Q: What does BEEF-vdW give for neutral O in an interstitial position ($\mathrm{O_{i}}$) in PtSTe (C2/m, No. 12) (36 atoms per supercell, pure elements as reference) (remark: doubtful: it includes the strain energy of another functional's geometry)?
A: The ΔE$_{f}$ is -0.6 eV.

Q: What does HSE06 hybrid DFT give for the neutral S vacancy ($\mathrm{V_{S}}$) in PdPS (P2$_{1}$3, No. 198) (24 atoms per supercell, pure elements as reference) (remark: doubtful: it includes the strain energy of another functional's geometry)?
A: The ΔE$_{f}$ is 1.9 eV.

Task: estimate the r²SCAN+D3(BJ) result for the neutral F vacancy ($\mathrm{V_{F}}$) (4-fold site) in CsSrF$_{3}$ (P4/mbm, No. 127) (40 atoms per supercell, pure elements as reference) (remark: doubtful: it includes the strain energy of another functional's geometry).
Answer: ΔE$_{f}$ 6.6 eV

Task: estimate the AM05 result for the neutral Pb vacancy ($\mathrm{V_{Pb}}$) in Ba$_{3}$ScPb$_{2}$O$_{9}$ (P-3m1, No. 164) (30 atoms per supercell, pure elements as reference) (remark: doubtful: it includes the strain energy of another functional's geometry).
Answer: ΔE$_{f}$ 8.7 eV

Q: What does r²SCAN+rVV10 give for the neutral Zn vacancy ($\mathrm{V_{Zn}}$) (site 1 of 2) in K$_{2}$Zn$_{3}$O$_{4}$ (C2/c, No. 15) (36 atoms per supercell, pure elements as reference)?
A: The ΔE$_{f}$ is 4.8 eV.

Q: What does DFT (PBEsol) give for a neutral Mn-on-Al antisite in MnAu5Al (P4/mmm) (28-atom cell, from the pure elements)?
A: The ΔE$_{f}$ is 1.5 eV.

Task: estimate the r2SCAN meta-GGA result for the neutral Sc vacancy ($\mathrm{V_{Sc}}$) (12-fold site) in Sc$_{6}$IrSb$_{2}$ (P31m, No. 157) (27 atoms per supercell, pure elements as reference).
Answer: ΔE$_{f}$ 1.9 eV

Task: estimate the DFT-LDA result for the neutral Se vacancy ($\mathrm{V_{Se}}$) (next to 1 Ti and 2 Zr) in Zr$_{2}$TiSn$_{2}$Se$_{10}$ (C2/m, No. 12) (30 atoms per supercell, pure elements as reference).
Answer: ΔE$_{f}$ 2.4 eV

Task: estimate the DFT (PBEsol) result for a neutral Si-on-Te antisite (site 1 of 2) in Y4SiSbTe2 (P2/m) (32-atom cell, from the pure elements).
Answer: ΔE$_{f}$ 1.5 eV

Q: What does HSE06 hybrid DFT give for neutral antisite Al on the Ca sublattice ($\mathrm{Al_{Ca}}$) (12-fold site) in Ca$_{3}$Ga$_{4}$Al$_{2}$ (C2/m, No. 12) (27 atoms per supercell, pure elements as reference) (remark: doubtful: it includes the strain energy of another functional's geometry)?
A: The ΔE$_{f}$ is 2.5 eV.

Q: What does r²SCAN+rVV10 give for the neutral Si vacancy ($\mathrm{V_{Si}}$) (site 4 of 9) in ordered Sn$_{0.4375}$Si$_{0.5625}$ (Cm, No. 8) (Si-rich case, periodic cell with 48 atoms) (remark: doubtful: it includes the strain energy of another functional's geometry)?
A: The ΔE$_{f}$ is -0.1 eV.

Task: estimate the r²SCAN+rVV10 result for a neutral La vacancy in LaScNi4 (F-43m) (24-atom cell, from the pure elements).
Answer: ΔE$_{f}$ 0.7 eV